According to r2SCAN+rVV10, HNMe2 adsorbed on a free monolayer of MoS2, with one top S in 16 missing (adsorbed without dissociation, 0.72/nm²) has a net Bader charge on the adsorbate of 0.05 e and a vacuum level shift on adsorption of -0.40 eV.
At the r2SCAN+rVV10//rev-vdW-DF2 level, CHNH2 adsorbed on Al-terminated γ-TiAl(110) (remark: the same calculation in rev-vdW-DF2 missed its lab check; the slab's lower magnetic state isn't used) shows a formation energy (against CH4(g), NH3(g) and H2(g)) of 1.15 eV.